Computed values

r2SCAN+rVV10 gives monoclinic AlITe (C2/m, no. 12) a band centre from the valence band top (filled shells, I 5p) of -1.67 eV.
DFT (r2SCAN) predicts that Hf4Mn3Ni (P2/m) has a states at the Fermi level of 0.79 per eV per atom.
r2SCAN+rVV10 predicts that orthorhombic GeLa₃Sb (Cmcm, no. 63) has a states at the Fermi level of 0.70 per eV per atom.
r2SCAN+rVV10 predicts that orthorhombic Ag₂SnTe₄Tl₂ (Fmm2, no. 42) has a nearest neighbours (Ag–Te) of 2.76 Å, a nearest neighbours (Sn–Te) of 2.77 Å and a nearest neighbours (Tl–Ag) of 3.49 Å.